{"compound": "low-density amorphous structure of InGaZnO₄ at 5.24 grams per cubic centimetre", "system": "O atom (bonded to 2 Ga and 1 Zn at 1.80 to 2.14 Å), defect-free, quenched sample 6", "method": "HSE06 on r2SCAN geometries", "remark": "such values missed their lab check; a learned potential made the glass", "quadrupole coupling C_Q of ¹⁷O [MHz]": -4.00}